DFT results

Compound & Symmetry & Method & Formation energy [eV/atom] \\
\hline
InSbSSe2 & P3m1 & RPA@r2SCAN & -0.48 \\